With PBE, we obtain for ordered Sn0.125Si0.375Ge0.5 (P-4m2) (+1.6% [001] uniaxial strain, lateral dimensions fixed) an energy relative to the unstrained structure of 2.122 meV/atom and a stress along the uniaxial loading direction (positive for tension) of 1.782 GPa.
Calculations on Al2BiScO6 (P4/mmm) (same cell size and shape as LuBiAl2O6) with PBEsol yield an effective mass of electrons of 0.53 m_0.
With optB86b-vdW, we obtain for Bi2PbMg (P4/mmm) ((001) plane strained biaxially by +2.4%) (remark: doubtful) an average Fermi velocity of 8.608 10⁵ m/s.
Calculations on Al4Cu3Pt (P4/mmm) with EAM (force field) (remark: doubtful: it relaxed to a cell whose proportions differ from the given one's by over 8%; without LO-TO splitting) yield a highest optical phonon frequency at Γ of 305 cm⁻¹.